Compound; Symmetry; Case; Method; Remark; IP [eV]
SnSSe; Cm; atomically thin sheet, 2 ML; r²SCAN+D3(BJ); doubtful; 6.4
pseudobrookite magnesium dititanate; -; (001)-oriented surface, film 10.1 angstroms in thickness; DFT (LDA); -; 6.5
ordered Sb2Se1.5Te1.5; P-1; (110)-oriented surface, film 14.0 angstroms in thickness; hybrid DFT (HSE06); -; 5.1
Ge4SSeTe2; Cm; (010)-oriented surface, film 10.0 angstroms in thickness; DFT (PBEsol); -; 4.8